Na2SnAs2 (I-42d) by r²SCAN+rVV10 → calculated band gap 1.02 eV
orthorhombic GeS (Pnma) by DFT-HSE06 → calculated band gap 1.76 eV; vs expt.: band gap 1.77 eV (298 K)